Computed values

## α-AlF3(01-12) at its fivefold-coordinated site, ligand transfer F* + BCl3 → Cl* + BFCl2, which hands Cl to a top Al atom (originally bonded to 5 F), cell area 1.92 nm²
HSE06-D3(BJ)//r2SCAN+rVV10 results
remark: not checked against measurements
E(most strongly bound state found) − E(separated reactants): -1.35 eV